First-principles data

compound, functional, remark, reaction energy (each species adsorbed separately) [eV]
the reaction HN(CH3)2* → N(CH3)2* + H* on Al-terminated θ-CuAl2(001), RPBE//rev-vdW-DF2, not checked against measurements, 0.22
CH₃C(O)NCH₂(ads) → CH₃C(O)NCH(ads) + H(ads) on the Ni(111) surface, optB88-vdW//rev-vdW-DF2, not checked against measurements, 0.15